DFT results

crystal	space group	case	functional	remark	result
InPd₂BaGe(100)	No. 129	4.5 Å slab	PBEsol	-	work function 3.19 eV
Sc₂YS₃(112̄0)	No. 164	3.7 Å slab	LDA	doubtful: it includes the strain energy of another functional's geometry	specific surface energy 1.33 J/m2
SnVO₄	No. 109	-	PBEsol	-	heat of formation -2.01 eV atom⁻¹
BiLi₂CsBr₆(112̄0)	No. 148	6.9 Å slab	r²SCAN+rVV10	-	specific surface energy 0.19 J/m2